Simulation summary

Hg3CdTe4 (I-42m), biaxial ε_∥ = -1%, (100) plane; PET-OMAD-S (machine-learned potential); strain-induced change in total energy: 0.475 meV/atom; mean in-plane normal stress in the tension-positive convention: -0.254 GPa